Co3NiTe8 (R-3) by vdW-DF-cx (remark: doubtful: it includes the strain energy of another functional's geometry) => alloy formation enthalpy from the Pa-3 parent compounds NiTe2 and CoTe2 -1.056 meV atom⁻¹
CoNiTe4 (P21/c) by vdW-DF-cx (remark: doubtful: it includes the strain energy of another functional's geometry) => alloy formation enthalpy from the Pa-3 parent compounds NiTe2 and CoTe2 -2.142 meV atom⁻¹